Zn2SnO4 in Cmmm, (110) surface, 14.4 Å film; SCAN+rVV10; electron affinity 4.86 eV [experiment: Zn2SnO4 (Fd-3m): electron affinity 4.33 eV]
GaAl4N5 in I4/m, (110) facet, 13.7 Å thick; LDA; electron affinity 2.80 eV
KBiSSe in R3m, (11-20) surface, 4.2 Å film; WC; electron affinity 2.30 eV
Zn5S2Te3 in I-4m2, (100) facet, 4.1 Å thick; HSE12s; electron affinity 3.06 eV
SnTiO3, neutral vacant Sn site (Va_{Sn}) in a sheet, periodic cell with 30 atoms; TM (remark: doubtful); electron affinity 3.51 eV
SrIn2I4 in C2/m, (100) surface, 12.2 Å film; r²SCAN+D4; electron affinity 3.12 eV
Tl2HgSnTe4 in I-42m, (100) surface, 4.2 Å film; WC; electron affinity 4.47 eV
wolframite-type indium niobate, (010) facet, 5.8 Å thick; SCAN+rVV10; electron affinity 3.93 eV
Cs2HgF4 in I4/mmm, (001) facet, 14.2 Å thick; WC; electron affinity 2.31 eV
Hf2PtSi2 in P4/mbm, (100) surface, 6.3 Å film; HSE03+SOC (remark: doubtful: this k-mesh is coarse for a metal); electron affinity 3.69 eV
BaTeO4 (barium tellurate) in P2_1/c, (001) facet, 6.8 Å thick; sX-LDA; electron affinity 2.56 eV
HoSI in Pmmn, 2D slab, 1-layer; r²SCAN+D3(BJ); electron affinity 6.00 eV
Cu4ZrS4 in I-42m, (001) facet, 21.4 Å thick; MS0; electron affinity 4.38 eV
MgBeSe2 in Cm, (010) facet, 9.6 Å thick; LDA; electron affinity 3.51 eV
K2SCl6 in C2/m, (001) facet, 11.1 Å thick; r²SCAN+D3(BJ); electron affinity 4.22 eV
baddeleyite-type scandium oxyfluoride, (010) facet, 10.2 Å thick; r2SCAN; electron affinity 0.81 eV
ZrTiS4 in P2/m, 2D slab, 1-layer; HSE06+D3; electron affinity 5.45 eV
BSe (boron monoselenide) in R3m, 2D slab, 1-layer; HISS; electron affinity 2.55 eV
NaLuPo2 in R-3m, (11-20) facet, 8.8 Å thick; PBEsol; electron affinity 3.36 eV
Ga3Al2P3Sb2 in Imm2, (100) surface, 8.1 Å film; PBEsol; electron affinity 4.24 eV
Te2As2Se, neutral Te on the Se site (Te_{Se}) in a sheet, periodic cell with 60 atoms; LAK; electron affinity 3.91 eV
Sr2CdSb2 in Cmc21, (010) surface, 8.8 Å film; HSE06; electron affinity 2.12 eV
Ga2AlP2Sb in Cm, (010) facet, 8.0 Å thick; TASK; electron affinity 3.66 eV
Li2TlAsI6, (11-20) thin film, roughly 11 angstroms thick, using the ordered phase's crystallographic axes; LDA; electron affinity 4.65 eV
MgLa2IrO6, (010) thin film, with a thickness of about 8 Å; HSE06 (remark: doubtful); electron affinity 4.07 eV
KMg2Cd2As3 in R-3m, (11-20) facet, 4.4 Å thick; PBEsol; electron affinity 3.04 eV
Na2MgSnSe4 in I-4, (100) facet, 17.2 Å thick; LDA; electron affinity 4.41 eV
RbVBr3, (10-10) thin film, thickness of about 13 Å, with substitution of the outermost Rb by Cs; r2SCAN; electron affinity 1.63 eV
Ag2SiSe3 in Cmc2_1, (100) facet, 6.0 Å thick; r2SCAN; electron affinity 3.77 eV
Ba2SrCl6 in Immm, (100) facet, 10.1 Å thick; HSE06; electron affinity 1.18 eV
SrCuBi in P-6m2, (11-20) surface, 9.1 Å film; HSE06; electron affinity 3.08 eV
HfMnO4 in P2/c, (010) facet, 5.1 Å thick; HSE06 (remark: not the ground state); electron affinity 5.57 eV